When O$_{N}$-C$_{N}$ in sinoite (disilicon dinitride oxide) (charge +1, spin 1/2, about C1 symmetry, nucleus: N with 3 Si at 1.69 to 1.74 Å, 2.82 Å from the atom with the most spin) is calculated with HSE, the a$_{iso}$(¹⁴N) is 7.44 MHz, the ¹⁴N anisotropic hyperfine constant b (A∥ = a + 2b) is 1.74 MHz, the C$_Q$(¹⁴N) is -2.16 MHz, the nuclear quadrupole coupling asymmetry η is 0.20, the Voronoi spin population of the atom is 0.032 electrons and the PAW-sphere s spin population of the atom is 0.003 electrons. We ran ωB97M-V/SMD//B3LYP-D4 with no outer waters on the aqueous-phase equilibrium with reactants [Ag(C$_3$H$_4$N$_2$)(H$_2$O)$_2$]⁺ + C$_3$H$_4$N$_2$ and products [Ag(C$_3$H$_4$N$_2$)$_2$]⁺ + 2 H$_2$O (ligand, in any protonation state: imidazole) (remark: this method missed its lab check; the method's mean absolute error on like measurements is 9.3 log units) and found that its log₁₀ K$_{bind}$ (25 °C) is 6.4 and its standard-state reaction Gibbs free energy (25 °C) is -36.3 kJ/mol. When a GaInSe$_2$Te monolayer of the α-In$_2$Se$_3$ structure type, stacked Se-Ga-Te-In-Se upward from the bottom (top-tetrahedral reversed form strained to the lattice of the bottom-tetrahedral polar form) is calculated with LDA (remark: not checked against measurements; the gap closes away from the polar form, so it's sensitive to the k-mesh), the total-energy difference E − E(polar) is 213.30 meV per 5-atom cell. When Sb diffusion by exchange with a vacancy in hexagonal Hf (hafnium) (P6$_3$/mmc) (occupying the Hf lattice site, associated with a missing Hf atom) is calculated with r²SCAN, the Sb magnetic moment at the saddle point is 0 μB, the relaxation volume at the saddle point is -11.2 Å³ and the shortest Sb-Hf interatomic distance at the saddle point is 3.07 angstrom. We ran HSE06 on r²SCAN geometries on an O atom (bonded to 2 In and 2 Zn; to 1 In and 3 Zn without the defect; 2.99 Å from the defect) at interstitial H (charge +1; as a hydroxyl; nearest metals Zn at 2.4 Å, Zn at 2.5 Å, In at 2.6 Å, In at 2.9 Å and Zn at 2.9 Å) in amorphous In-Zn oxide (In:Zn = 1:3) (remark: such values missed their lab check; a learned potential made the glass; includes a lasting rearrangement of the glass) and found that its ¹⁷O quadrupolar coupling constant C_Q is -1.66 MHz. We ran optB88-vdW//rev-vdW-DF2 on the elementary step RuCl2(CO)3* + Si* ⟶ RuCl(CO)3* + SiCl* on Si-precovered Ru(0001) at 12.6 Si per nm² (1.59 nm² surface supercell) (remark: the same calculation in rev-vdW-DF2 missed its lab check on clean surfaces' barriers; the layer has a lower arrangement that the search missed; the barrier may be far too high, as the path may not begin at the reactant's lowest pose; the search may have missed a lower arrangement of the layer; the clean surface's cell may differ in width; the clean surface's value is doubtful) and found that its ΔE$_{TS}$ relative to the clean surface (gas-phase reference for both) is 2.31 eV. We ran PBEsol on r²SCAN geometries on W interstitial in a-Si$_2$N$_2$O (charge +3, Fermi level at the gap centre, ⟨lowest-energy site⟩ averaged over the simulation cells) (remark: not checked against measurements; a learned potential made the glass; the guest binds to a flaw of the glass in some cells; this method may prefer other sites) and found that its E$_{sol}$ vs. bulk W is 6.86 eV and its E$_{sol}$ (ref. free W atom) is -2.28 eV. When HfO$_2$ (monoclinic, P21/c) with an Se anion-site fraction of 1.56% (σ = 0, Hf$_{32}$O$_{63}$Se supercell) is calculated with r²SCAN+rVV10, the ECN(Hf) is 6.7, the average bond distance of Hf to its bonded neighbors is 2.132 angstrom, the ECN(O) is 3.4, the average bond distance of O to its bonded neighbors is 2.131 angstrom, the ECN(Se) is 3.6 and the average bond distance of Se to its bonded neighbors is 2.550 angstrom. When Cu$_{i}$ in cubic MgZn$_3$Se$_4$ (P$\bar{4}$3m) (chemically ordered alloy) is calculated with DD-RSH-CAM, the Cu–Se nearest-neighbour bond length for charge +1 is 2.50 angstrom. We ran r²SCAN ΔSCF on r²SCAN+rVV10 geometries on an F atom (bonded to Si of the surface) of reacted WF6 (split into F5W (on Ge and Si) and F (on Si)) on (100)-oriented Si$_{0.5}$Ge$_{0.5}$ with a bare surface (tilted dimers, p(2×2) superstructure) (coverage = 0.82/nm2) (remark: not checked against measurements; one random arrangement of the alloy; other products may be lower) and found that its initial-state component of the F 1s binding energy shift with respect to F bound to W in gaseous WF$_6$ is -1.53 eV. When diffusion of the interstitial N along the coincidence interface of Si-terminated NiSi2(111) with N-terminated TiN(111) (lattices matched 7:12 by surface cells, in-plane rotation 10.9°, TiN lattice strained to fit by -2.8% and -2.8%) is calculated with RPBE (remark: the same calculation in r2SCAN missed its lab check; an idealized interface), the segregation energy referenced to the identical defect in bulk NiSi$_2$ (negative values favor segregation) is -1.86 eV. We ran HSE on Li$_{i}$-Sn$_{Hf}$ in monoclinic hafnia (charge 0, spin 1/2, about C1 symmetry, nucleus: O with 3 Hf at 2.15 to 2.23 Å and 1 Sn at 2.17 Å, 2.17 Å from the atom with the most spin) (remark: this charge is never the stable one) and found that its ¹⁷O A$_{iso}$ is -58.9 MHz, its A$_{dip}$(¹⁷O) (A∥ = A$_{iso}$ + 2A_dip) is -10.5 MHz, its C$_Q$(¹⁷O) is -1.29 MHz, its nuclear quadrupole coupling asymmetry η is 0.57, its Voronoi spin population of the atom is 0.073 electrons and its PAW-sphere s spin population of the atom is 0.007 electrons. We ran r²SCAN on a Zn atom (bonded to 4 O; 3.07 Å from the defect) at an O vacancy (charge 0; the missing O was bonded to 1 In and 3 Zn; nearest metals In at 2.1 Å, Zn at 2.2 Å, Zn at 2.5 Å, Zn at 2.7 Å and Zn at 3.1 Å) in amorphous In-Zn mixed oxide with a molar In-to-Zn ratio of 1:5 (remark: not checked against measurements; a learned potential made the glass; it may ionize in a larger cell; with the core hole its sign may differ) and found that its initial-state Zn 1s binding energy relative to the average for zinc in the defect-free film is 0.27 eV and its initial-state chemical shift of the Zn 1s XPS binding energy from the same atom's defect-free value is 0.02 eV. When cyclo[CH2CH2CH2CH2CH2] adsorbed on Al/Ru-terminated RuAl(110) is calculated with rev-vdW-DF2, the adsorption zero-point energy difference, adsorbed minus free state is -0.05 eV, the net atoms-in-molecules (AIM) charge of the adsorbate is -0.01 e, the ΔΦ upon adsorption (1 adsorbate per 1.01 nm²) is -0.62 eV and the ω$_{max}$ of the adsorbate (harmonic) is 3005 cm^-1. When Si–O bond cleavage in Si(OH)$_3$-OH via acid hydrolysis with H$_3$O⁺ in water (microsolvated by 2 extra waters, 1 mol/L etchant, associative route) is calculated with ωB97M-V/C-PCM//B3LYP-D4 (remark: this method missed its lab check; the change with temperature is unreliable; probably too high, as the hydronium must stay beside the bond), the lg(k/s⁻¹) per bond from Eyring theory at 80 °C and c(etchant) = 1 mol/L is 3.6 and the lg(k/s⁻¹) per bond from Eyring theory at 160 °C and c(etchant) = 1 mol/L is 3.8. We ran optB88-vdW//rev-vdW-DF2 on the reaction Hf(CH3NCH2)(N(CH3)2)3* → Hf(N(CH3)2)3* + CH3NCH2* on Si-terminated HfSi(210) (axes b < c < a) (remark: the same calculation in rev-vdW-DF2 missed its lab check) and found that its E$_a$ from the adsorbed reactant is 0.76 eV.